Computed values

Al$_3$Ta film grown by thermal ALD from successive TaI$_5$, Al(CH$_3$)$_3$ and H$_2$ exposures, in that order, on Al-terminated Al$_3$Ta(110), doses: 10 Pa for 2 s then 100 Pa for 10 s then 100 Pa for 10 s, with 5 s purges by a mean-field microkinetic model on r2SCAN+rVV10//rev-vdW-DF2 (worse than guessing on published processes) (remark: this model missed its lab check; growth from the precursor alone may be false; saturation is unsure, as dense layers rebuild the surface; no growth of Al3Ta; that may be false, as this functional puts deposition too far uphill; not yet steady) => net GPC (Al, 100 °C) -0.0083 atoms/nm², net GPC (Ta, 100 °C) 0.00 atoms/nm²
Si(100)-(2×1), with one F on each dimer atom, etch step F2(g) → F (on a further Si and a further Si) + F (on the site's neighbour Si), with the surface's Si-Si parted (the first reaction of F2 near the C-Si back bond of (*Si)2(*SiF)CF; C in place of the reacting Si atom), 1.18 nm² cell by r2SCAN+rVV10 (remark: its k-points omit Γ, so the gap may be too wide) => computed gap between the highest occupied and lowest unoccupied levels of the thin slab before reaction, including surface states 1.37 eV, computed band gap of the thin slab at the transition state, including surface states 0.51 eV, computed thin-slab band gap including surface states with the products adsorbed 1.31 eV
decomposition of surface-bound Ta(CH$_3$)Cl to surface-bound TaCl and CH$_3$ on silicon-terminated TaSi$_2$(10-12) by harmonic transition-state theory on rev-vdW-DF2 (remark: this method missed its lab check on barriers) => log10 of the forward rate constant in s⁻¹ at 200 °C 7.8, log10 of the forward rate constant in s⁻¹ at 300 °C 8.7, log10 of the forward rate constant in s⁻¹ at 400 °C 9.4, log10 of the reverse rate constant in s⁻¹ at 300 °C, per site at unit coverages 4.7
clean Ru(0001) surface, triethylaluminium adsorbed on a full inhibitor layer of (dimethylamino)trimethylsilane (bound by SiMe3(NMe2) → SiC5H14N* + ½ H2; 1.9 per nm²), less one molecule per cell,, simulation cell cross-section 1.57 nm² by optB88-vdW//r2SCAN+rVV10 (remark: not checked against measurements) => energy change on adsorption of the intact molecule (negative if bound) -2.11 eV